First-principles data

DFT (r2SCAN) gives Hf6RhSn2 [P-62m] an electronic DOS in a window of about ±0.4 eV centered on the Fermi energy of 0.735 states/eV per atom.
rMS-RPBEl predicts that LaCo2SiP [I4mm] has an electronic DOS in a window of about ±0.4 eV centered on the Fermi energy of 0.590 states/eV per atom, a spin polarisation of the electronic states near the Fermi level of 22.95 % and a largest local spin magnetic moment μ_spin of 0.672 Bohr magnetons.